formula, space group, system, functional, remark, calculated band gap [eV], measured
ordered HgS₀.₂Se₀.₄Te₀.₄, Imm2, at the lattice parameters of Cd₅SSe₂Te₂, PBE0, "doubtful: the k-points may have missed a band edge, or a crossing of bands", 0.22, -
ordered LiCaAs₀.₅Sb₀.₅, P4mm, -, PBE, -, 0.80, -
rhombohedral Sb, R3̄m, +0.5% uniaxial strain parallel to [112̄0], r²SCAN, -, 0.00, unstrained Sb (amorphous): band gap 0.1 eV
ordered Hg₀.₅Cd₀.₅S₀.₅Se₀.₅, R3m, -, PBE, -, 0.00, -
Pb2SnO4, P42/mbc, -, HSE06@PBE, -, 3.11, -
Zr3CN2, C2/m, +3% uniaxial strain along [100], rSCAN, -, 0.00, -
ordered Sn₀.₇₅Ge₀.₂₅O₂, C2/m, -3% uniaxial strain parallel to [100], HSE06@PBE, -, 2.35, -
ordered Ti₀.₅Hf₀.₅WSi₂, Pmm2, "biaxial ε_∥ = +2.4%, (001) plane", PBE, -, 0.00, -
Y2PCl3, P4/mmm, -1.5% biaxial strain in the (100) plane, PBE, -, 0.00, -
Rb2ZrClI5, I4mm, at 2 GPa, RPBE, -, 1.44, -
SnSi₂CGe₂, Imm2, "biaxial ε_∥ = +2.4%, (100) plane", PBE, -, 0.00, -
AlSc4N5, R-3m, -, LDA, doubtful: the gap is so narrow that the bands may be crossed or inverted, 0.03, -